orthorhombic Cs₃SbOSe₃ (Cmc2₁) | r2SCAN+rVV10 | net magnetic moment 0.00 μB/atom
cubic Mg₄As₂S (Fd3̄m) | r2SCAN+rVV10 | density 2.83 g/cm³ | energy above competing phases 146 meV/atom | cohesive energy 3.25 eV/atom
trigonal MgCdZnP₂ (P3m1) | r²SCAN | volume 19.9 Å³/atom
KCuS (P21/m) | HSE | theoretical band gap 3.01 eV
KCuTe (P63/mmc) | HSE | theoretical least direct gap 1.74 eV
triclinic SiP₃OF₂ (P1) | r2SCAN+rVV10 | density 2.14 g/cm³ | cohesive energy 4.70 eV/atom
La3Y3Al2 (P-6m2) | r²SCAN (remark: the magnetic order is undecided) | net magnetic moment 0.00 μB/atom
tetragonal SeI₂ (P4₂/mnm) | rev-vdW-DF2 | net magnetic moment 0.00 μB/atom
rhombohedral NaTa(BO₃)₂ (R3̄), temperature: 300 | Boltzmann equation in r2SCAN | mean lattice thermal conductivity at 300 K by the Boltzmann equation in r2SCAN 6.27 W/(m K) | lattice thermal conductivity in r2SCAN at 300 K in the worst direction 2.18 W/(m K) | ratio of the lattice thermal conductivity in r2SCAN at 300 K in the best direction to that in the worst 3.8 | mean width of the phonons, as a share of their frequency, in r2SCAN at 300 K 2.3 % | share of the lattice thermal conductivity that is tunnelling between modes at 300 K by the Boltzmann equation in r2SCAN 4 %
tetragonal Mo₂ReTc (P4₂/mmc) | r²SCAN | volume 15.2 Å³/atom
SrPd9P3Te2 (P63/mmc) | r²SCAN | formation energy -0.57 eV/atom
YBiSe (P4/nmm), wavelength: 633, thickness: 10 | PBE, for the best-conducting or the mean polarisation | energy of the lowest plasmon for the best-conducting or the mean polarisation 15.65 eV
cinnabar-type HgO (P3₁21) | optB86b-vdW | formation energy -0.40 eV/atom; vs experiment: formation enthalpy = -21.4 kcal/mol (hexagonal, 298 K)
tetragonal NaMgP (P4/nmm) | r²SCAN | theoretical least direct gap 2.30 eV
trigonal Ca₂ThS₃ (P3̄m1) | r²SCAN | volume 23.0 Å³/atom
monoclinic BaPbF₆ (C2/m) | r²SCAN | formation energy -2.95 eV/atom
orthorhombic Sr₂TlN (Cmcm) | r2SCAN+rVV10 | density 6.36 g/cm³ | energy above competing phases -23 meV/atom | cohesive energy 3.42 eV/atom | states at Fermi level 0.40 per eV per atom
cubic LiMgPtIn (F4̄3m) | r²SCAN | density 8.45 g/cm³ | energy above competing phases -45 meV/atom | cohesive energy 3.54 eV/atom | states at Fermi level 0.30 per eV per atom
tetragonal RhSn₂ (I4/mcm) | r²SCAN | formation energy -0.36 eV/atom
orthorhombic Ge₄Ir₆As₄S₉ (Cmc2₁) | HSE | theoretical band gap 1.76 eV
monoclinic ZrSnO₄ (P2/c) | r2SCAN+rVV10 | mean electron effective mass 0.89 m_e
triclinic AlB₂P₃O₁₂ (P1) | HSE | theoretical band gap 8.20 eV
hexagonal LuBO₃ (P6₃22) | r2SCAN, of the electrons alone, at long wavelengths | refractive index 1.804 | birefringence 0.036
monoclinic BaCa₂PN (Cc) | r2SCAN, of the electrons alone, at long wavelengths | refractive index 2.623 | birefringence 0.092